First-principles data

1. lanthanum yttrium sulfide (LaYS3) (P2_1/m, monoclinic), (010) surface plane, thickness t = 11.9 Å: HSE06 hybrid DFT mean distance to the nearest neighbour 2.662 Å, distance between the film's outermost nuclei 11.27 Å, shortest distance between two atoms 2.563 Å
2. K2Li2SnTe4 (Fmm2), (110) surface, 17.3 Å film: DFT (PBEsol) mean distance to the nearest neighbour 2.917 Å, distance between the film's outermost nuclei 16.32 Å, shortest distance between two atoms 2.691 Å
3. BaZnO2 (Pna21), (010) surface, 3.7 Å film: HSE06 hybrid DFT mean distance to the nearest neighbour 2.008 Å, distance between the film's outermost nuclei 2.435 Å, shortest distance between two atoms 1.869 Å
4. calcium arsenide (CaAs2) (P2_1/m, monoclinic), (010) surface plane, thickness t = 3.8 Å: r2SCAN meta-GGA mean distance to the nearest neighbour 2.546 Å, distance between the film's outermost nuclei 2.155 Å, shortest distance between two atoms 2.371 Å
5. intermetallic BaZnAl3 (I-4m2, tetragonal), (100) surface plane, thickness t = 13.4 Å: r2SCAN meta-GGA mean distance to the nearest neighbour 2.821 Å, distance between the film's outermost nuclei 11.74 Å, shortest distance between two atoms 2.594 Å
6. tantalum niobium carbide (TaNb3C2) (Pmn2_1, orthorhombic), (100) surface plane, thickness t = 4.6 Å: r2SCAN meta-GGA mean distance to the nearest neighbour 2.100 Å, distance between the film's outermost nuclei 3.092 Å, shortest distance between two atoms 2.051 Å
7. wurtzite CdO (P6_3mc, hexagonal), (11-20) surface plane, thickness t = 7.2 Å: DFT (PBEsol) mean distance to the nearest neighbour 2.136 Å, distance between the film's outermost nuclei 5.556 Å, shortest distance between two atoms 2.107 Å
8. Z-phase TaCrN (P4/nmm), (100) surface, 12.0 Å film: r2SCAN meta-GGA mean distance to the nearest neighbour 2.084 Å, distance between the film's outermost nuclei 10.58 Å, shortest distance between two atoms 1.976 Å
9. Mn3Fe2Co2 (R3m), (11-20) surface, 4.8 Å film: DFT (PBEsol) (remark: doubtful) mean distance to the nearest neighbour 2.346 Å, distance between the film's outermost nuclei 3.904 Å, shortest distance between two atoms 2.317 Å
10. intermetallic NbWMo4 (Cmm2, orthorhombic), (010) surface plane, thickness t = 8.9 Å: r2SCAN meta-GGA mean distance to the nearest neighbour 2.681 Å, distance between the film's outermost nuclei 6.883 Å, shortest distance between two atoms 2.643 Å
11. tantalum rhodium phosphide (TaRhP) (Pnma, orthorhombic), (010) surface plane, thickness t = 5.6 Å: r2SCAN meta-GGA mean distance to the nearest neighbour 2.397 Å, distance between the film's outermost nuclei 3.977 Å, shortest distance between two atoms 2.269 Å
12. intermetallic PdGa3 (Cmcm, orthorhombic), (100) surface plane, thickness t = 6.8 Å: r2SCAN meta-GGA mean distance to the nearest neighbour 2.488 Å, distance between the film's outermost nuclei 5.107 Å, shortest distance between two atoms 2.453 Å